First-principles data

| Formula | Symmetry | Case | Theory | Remark | Result |
|---|---|---|---|---|---|
| B₂MgO₄ | P2₁/c | - | HSE | - | theoretical electronic band gap 8.1 eV |
| lutetium sulfide Lu₃S₄ | I4/mmm | - | isotropic Eliashberg theory in PBEsol | - | superconducting transition temperature from isotropic Eliashberg theory 0.0 K |
| Zr3Ti2NiSb3 | P63/mcm | - | a learned potential, quasi-harmonic to first order, on a structure that the potential relaxed and DFT didn't | - | MLIP-predicted CLTE at T = 300 K, averaged over the three axes 9.4 ×10⁻⁶ K⁻¹; MLIP-predicted mean CLTE, 300 K to 1000 K 9.8 ×10⁻⁶ K⁻¹; average Grüneisen parameter at 300 K from a machine-learning potential 1.76; thermal pressure coefficient αK_T at 300 K (MLIP) 3.60 MPa/K; lattice thermal expansion coefficient (1/a)(da/dT) at 300 K with an ML potential 7.9 ×10⁻⁶ K⁻¹; linear thermal expansion coefficient along the b axis at 300 K from a machine-learned potential 7.9 ×10⁻⁶ K⁻¹ |
| T-ErO₄Ta | - | - | r²SCAN | 4f moments left out | magnetic moment per atom 0.0 Bohr magnetons per atom |
| AsNa₂SbSe₄ | C2 | - | r2SCAN+rVV10 | - | density 4.51 g/cm³; energy above the convex hull of competing phases 8 meV per atom; cohesive energy per atom 3.05 eV atom⁻¹ |
| Br₂Cl₄Cs₂CuGe | I4/mmm | no spin | r2SCAN+rVV10 | - | E_f -1.4 eV atom⁻¹ |
| Bi2Nb3S6 | P-62m | - | GGA-PBEsol | - | cell volume per atom 22 Å³/atom |
| CaGe₃Te₄ | Pm3̄m | - | r2SCAN+rVV10 | - | density 5.71 g/cm³; cohesive energy per atom 3.50 eV atom⁻¹ |